Simulation summary

- BiLaSe4 in P4/nmm: r²SCAN+D4 net magnetic moment μ 0.0 Bohr magnetons per atom
- C2Hf2In3NO2Sc7Sr2 in P4mm: r2SCAN net magnetic moment μ 0.0 Bohr magnetons per atom
- B3Be12C9GeN3Si8 in P31m: r2SCAN net magnetic moment μ 0.0 Bohr magnetons per atom
- Be7CdGe7N16Si in P1: r²SCANh net magnetic moment μ 0.0 Bohr magnetons per atom
- LiScTe2 in P3m1: r2SCAN net magnetic moment μ 0.0 Bohr magnetons per atom
- Al3Ca3Ge2O14Ta in P321: HSE06 net magnetic moment μ 0.0 Bohr magnetons per atom
- N6ScTa3 in P1: r2SCAN net magnetic moment μ 0.0 Bohr magnetons per atom
- BiSn in P63/mmc: r²SCAN+rVV10 net magnetic moment μ 0.0 Bohr magnetons per atom